Calculated properties

| Formula | Symmetry | Case | Method | Remark | Result |
|---|---|---|---|---|---|
| I | P2/c | neutral H interstitial, 32-atom cell, from the pure elements | MS1 | doubtful: it includes the strain energy of another functional's geometry | ΔE_f 0.96 eV |
| Al6CuNiPt2 | P3m1 | - | SevenNet-0 (machine-learned potential) | - | bulk modulus B 133 GPa |
| GeNb | - | thin (001)-oriented layer, about 10 Å thick, with Mn for the outermost Nb | HSE12s | - | net spin moment 0.48 μB/atom |
| Ag2BeGeSe4 | I-4 | substitutional Br on the Se site, 1 in 16 | GGA-PBEsol | - | net spin magnetic moment per cell 0.926 μ_B; maximum site-projected spin moment 0.173 μ_B |